Computed values

BaCeO3 in Pnma by r2SCAN => mean linear thermal expansion at 300 K in the full quasi-harmonic approximation by r2SCAN 9.5 10⁻⁶/K, share of the positive part of the expansion at 300 K that modes with a negative Grüneisen parameter cancel, by r2SCAN 0.00 %, lowest thermal expansion in any direction at 300 K by r2SCAN 5.9 10⁻⁶/K, highest thermal expansion in any direction at 300 K by r2SCAN 11.4 10⁻⁶/K, spread of the thermal expansion among the three axes at 300 K by r2SCAN 5.5 10⁻⁶/K, thermal expansion along the least expanding axis at 300 K by r2SCAN 5.9 10⁻⁶/K [observed: linear thermal expansion coefficient = 11.2 10⁻⁶/K (298 to 1000 K)]
Tm3Au3Sb4 in I-43d by r2SCAN => mean linear thermal expansion at 300 K in the full quasi-harmonic approximation by r2SCAN 15.0 10⁻⁶/K, share of the positive part of the expansion at 300 K that modes with a negative Grüneisen parameter cancel, by r2SCAN 0.00 %
aluminum arsenate (AlAsO4) in Cmmm by r2SCAN => mean linear thermal expansion at 300 K in the full quasi-harmonic approximation by r2SCAN 6.2 10⁻⁶/K, share of the positive part of the expansion at 300 K that modes with a negative Grüneisen parameter cancel, by r2SCAN 0.00 %, ratio of the lattice thermal conductivity to the linear expansion at 300 K in r2SCAN 8.21 MW/m
MgAl2O4 in R-3 by r2SCAN => mean linear thermal expansion at 300 K in the full quasi-harmonic approximation by r2SCAN 1.1 10⁻⁶/K, share of the positive part of the expansion at 300 K that modes with a negative Grüneisen parameter cancel, by r2SCAN 62 % [observed: MgAl2O4 (Fd-3m): linear thermal expansion coefficient = 7.45 10⁻⁶/K]
MnAg4 in I4/m by r2SCAN => mean linear thermal expansion at 300 K in the full quasi-harmonic approximation by r2SCAN 22.0 10⁻⁶/K, share of the positive part of the expansion at 300 K that modes with a negative Grüneisen parameter cancel, by r2SCAN 0.00 %, mismatch between 21 × 10⁻⁶/K and the mean linear thermal expansion at 300 K by r2SCAN 2.0 10⁻⁶/K
Re4Al3 in I4/mmm by r2SCAN => mean linear thermal expansion at 300 K in the full quasi-harmonic approximation by r2SCAN 6.1 10⁻⁶/K, share of the positive part of the expansion at 300 K that modes with a negative Grüneisen parameter cancel, by r2SCAN 0.00 %
Li4Nd3Ge4 in Immm by r2SCAN => mean linear thermal expansion at 300 K in the full quasi-harmonic approximation by r2SCAN 15.4 10⁻⁶/K, share of the positive part of the expansion at 300 K that modes with a negative Grüneisen parameter cancel, by r2SCAN 0.00 %, product of Young's modulus and the square of r2SCAN's mean linear expansion at 300 K 23.9 J/(m³ K²)
γ-yttrium pyrosilicate by r2SCAN => mean linear thermal expansion at 300 K in the full quasi-harmonic approximation by r2SCAN 1.6 10⁻⁶/K, share of the positive part of the expansion at 300 K that modes with a negative Grüneisen parameter cancel, by r2SCAN 52 % [observed: linear thermal expansion coefficient = 3.9 10⁻⁶/K (γ, ceramic, 300 to 1527 K)]
gadolinium pyrogermanate (Gd2Ge2O7) in Fd-3m by r2SCAN => mean linear thermal expansion at 300 K in the full quasi-harmonic approximation by r2SCAN 7.6 10⁻⁶/K, share of the positive part of the expansion at 300 K that modes with a negative Grüneisen parameter cancel, by r2SCAN 0.00 %
KSrBi in Pnma by r2SCAN => mean linear thermal expansion at 300 K in the full quasi-harmonic approximation by r2SCAN 23.0 10⁻⁶/K, share of the positive part of the expansion at 300 K that modes with a negative Grüneisen parameter cancel, by r2SCAN 2 %, adiabatic warming under pressure at 300 K by r2SCAN 19.4 K/GPa
magnesium cobaltite (MgCo2O4) in Fd-3m by r2SCAN => mean linear thermal expansion at 300 K in the full quasi-harmonic approximation by r2SCAN 4.6 10⁻⁶/K, share of the positive part of the expansion at 300 K that modes with a negative Grüneisen parameter cancel, by r2SCAN 5 %, ratio of the lattice thermal conductivity to the linear expansion at 300 K in r2SCAN 14.23 MW/m
MnIr2Se4 in Fd-3m by r2SCAN => mean linear thermal expansion at 300 K in the full quasi-harmonic approximation by r2SCAN 6.4 10⁻⁶/K, share of the positive part of the expansion at 300 K that modes with a negative Grüneisen parameter cancel, by r2SCAN 3 %
AuGe2 in Pbca by r2SCAN => mean linear thermal expansion at 300 K in the full quasi-harmonic approximation by r2SCAN 13.7 10⁻⁶/K, share of the positive part of the expansion at 300 K that modes with a negative Grüneisen parameter cancel, by r2SCAN 0.00 %, lowest thermal expansion in any direction at 300 K by r2SCAN 8.9 10⁻⁶/K, highest thermal expansion in any direction at 300 K by r2SCAN 14.7 10⁻⁶/K
beryllium silicate (Be2SiO4) in I-42d by r2SCAN => mean linear thermal expansion at 300 K in the full quasi-harmonic approximation by r2SCAN 3.9 10⁻⁶/K, share of the positive part of the expansion at 300 K that modes with a negative Grüneisen parameter cancel, by r2SCAN 1 %, ratio of the lattice thermal conductivity to the linear expansion at 300 K in r2SCAN 22.33 MW/m [observed: Be2SiO4 (phenacite, R-3): linear thermal expansion coefficient = 6.4 10⁻⁶/K]
ScSbO4 in I41md by r2SCAN => mean linear thermal expansion at 300 K in the full quasi-harmonic approximation by r2SCAN 3.8 10⁻⁶/K, share of the positive part of the expansion at 300 K that modes with a negative Grüneisen parameter cancel, by r2SCAN 15 %, ratio of the lattice thermal conductivity to the linear expansion at 300 K in r2SCAN 5.22 MW/m
Ag4Zn in I4/m by r2SCAN => mean linear thermal expansion at 300 K in the full quasi-harmonic approximation by r2SCAN 26.2 10⁻⁶/K, share of the positive part of the expansion at 300 K that modes with a negative Grüneisen parameter cancel, by r2SCAN 0.00 %, mismatch between 21 × 10⁻⁶/K and the mean linear thermal expansion at 300 K by r2SCAN 0.6 10⁻⁶/K
Sr6Mg23In in Fm-3m by r2SCAN => mean linear thermal expansion at 300 K in the full quasi-harmonic approximation by r2SCAN 19.5 10⁻⁶/K, share of the positive part of the expansion at 300 K that modes with a negative Grüneisen parameter cancel, by r2SCAN 11 %, thermal pressure coefficient with every mode excited by r2SCAN 1.60 MPa/K
AuScO2 in R-3m by r2SCAN => mean linear thermal expansion at 300 K in the full quasi-harmonic approximation by r2SCAN 5.8 10⁻⁶/K, share of the positive part of the expansion at 300 K that modes with a negative Grüneisen parameter cancel, by r2SCAN 12 %, ratio of the lattice thermal conductivity to the linear expansion at 300 K in r2SCAN 3.15 MW/m
ZrSn3O8 in P2/m by r2SCAN => mean linear thermal expansion at 300 K in the full quasi-harmonic approximation by r2SCAN 3.4 10⁻⁶/K, share of the positive part of the expansion at 300 K that modes with a negative Grüneisen parameter cancel, by r2SCAN 13 %, ratio of the lattice thermal conductivity to the linear expansion at 300 K in r2SCAN 9.12 MW/m
delafossite CuAlO2 in R-3m by r2SCAN => mean linear thermal expansion at 300 K in the full quasi-harmonic approximation by r2SCAN 6.6 10⁻⁶/K, share of the positive part of the expansion at 300 K that modes with a negative Grüneisen parameter cancel, by r2SCAN 0.00 %, ratio of the lattice thermal conductivity to the linear expansion at 300 K in r2SCAN 9.43 MW/m [observed: linear thermal expansion coefficient = 4.1 10⁻⁶/K (delafossite, along c)]
CaO2 in C2/c by r2SCAN => mean linear thermal expansion at 300 K in the full quasi-harmonic approximation by r2SCAN 12.9 10⁻⁶/K, share of the positive part of the expansion at 300 K that modes with a negative Grüneisen parameter cancel, by r2SCAN 0.00 %, mismatch between 17 × 10⁻⁶/K and the mean linear thermal expansion at 300 K by r2SCAN 4.8 10⁻⁶/K
gallium antimonate (GaSbO4) in I41md by r2SCAN => mean linear thermal expansion at 300 K in the full quasi-harmonic approximation by r2SCAN 5.0 10⁻⁶/K, share of the positive part of the expansion at 300 K that modes with a negative Grüneisen parameter cancel, by r2SCAN 1 %, ratio of the lattice thermal conductivity to the linear expansion at 300 K in r2SCAN 5.14 MW/m
sillimanite (Al2SiO5) by r2SCAN => mean linear thermal expansion at 300 K in the full quasi-harmonic approximation by r2SCAN 3.0 10⁻⁶/K, share of the positive part of the expansion at 300 K that modes with a negative Grüneisen parameter cancel, by r2SCAN 14 %, ratio of the lattice thermal conductivity to the linear expansion at 300 K in r2SCAN 6.30 MW/m [observed: linear thermal expansion coefficient = 6.58 10⁻⁶/K (sillimanite, 293 K)]
Sr4Dy2NiAl2O11 in C2/m by r2SCAN => mean linear thermal expansion at 300 K in the full quasi-harmonic approximation by r2SCAN 11.3 10⁻⁶/K, share of the positive part of the expansion at 300 K that modes with a negative Grüneisen parameter cancel, by r2SCAN 0.00 %, lowest thermal expansion in any direction at 300 K by r2SCAN 9.0 10⁻⁶/K, highest thermal expansion in any direction at 300 K by r2SCAN 12.0 10⁻⁶/K
HfTa3O6 in R-3 by r2SCAN => mean linear thermal expansion at 300 K in the full quasi-harmonic approximation by r2SCAN 3.4 10⁻⁶/K, share of the positive part of the expansion at 300 K that modes with a negative Grüneisen parameter cancel, by r2SCAN 10 %
AlB2-type ScB2 in P6/mmm by r2SCAN => mean linear thermal expansion at 300 K in the full quasi-harmonic approximation by r2SCAN 6.1 10⁻⁶/K, share of the positive part of the expansion at 300 K that modes with a negative Grüneisen parameter cancel, by r2SCAN 0.00 % [observed: linear thermal expansion coefficient = 7.1 10⁻⁶/K (293 to 873 K, average over directions)]
InAl4N5 in P21 by r2SCAN+rVV10 => mean linear thermal expansion at 300 K in the full quasi-harmonic approximation by r2SCAN 3.4 10⁻⁶/K, share of the positive part of the expansion at 300 K that modes with a negative Grüneisen parameter cancel, by r2SCAN with dispersion forces 1 %, thermoelastic relaxation strength at 300 K by r2SCAN with dispersion forces 2.45 parts per thousand
tetragonal lanthanum dicarbide by r2SCAN => mean linear thermal expansion at 300 K in the full quasi-harmonic approximation by r2SCAN 10.2 10⁻⁶/K, share of the positive part of the expansion at 300 K that modes with a negative Grüneisen parameter cancel, by r2SCAN 1 %, thermal pressure coefficient from 300 to 1000 K by r2SCAN 2.90 MPa/K
FeAl4N5 in I-4 by r2SCAN => mean linear thermal expansion at 300 K in the full quasi-harmonic approximation by r2SCAN 3.2 10⁻⁶/K, share of the positive part of the expansion at 300 K that modes with a negative Grüneisen parameter cancel, by r2SCAN 1 %, ratio of the lattice thermal conductivity to the linear expansion at 300 K in r2SCAN 36.33 MW/m
Al2TeO6 in P42/mnm by r2SCAN => mean linear thermal expansion at 300 K in the full quasi-harmonic approximation by r2SCAN 4.8 10⁻⁶/K, share of the positive part of the expansion at 300 K that modes with a negative Grüneisen parameter cancel, by r2SCAN 0.00 %, ratio of the lattice thermal conductivity to the linear expansion at 300 K in r2SCAN 6.89 MW/m
CaPt3O6 in Cmmm by r2SCAN => mean linear thermal expansion at 300 K in the full quasi-harmonic approximation by r2SCAN 5.3 10⁻⁶/K, share of the positive part of the expansion at 300 K that modes with a negative Grüneisen parameter cancel, by r2SCAN 2 %, ratio of the lattice thermal conductivity to the linear expansion at 300 K in r2SCAN 8.22 MW/m
HfZrCu2 in P4mm by r2SCAN => mean linear thermal expansion at 300 K in the full quasi-harmonic approximation by r2SCAN 10.3 10⁻⁶/K, share of the positive part of the expansion at 300 K that modes with a negative Grüneisen parameter cancel, by r2SCAN 0.00 %, thermal stress on silicon for each kelvin (from the expansion by r2SCAN) 1.50 MPa/K